compound; space group; case; theory; DOS within ~0.2 eV of EF [states/eV per atom]
LaNiAl; C2/m; +2.25% shear strain between [010] and [100]; SOGGA; 0.519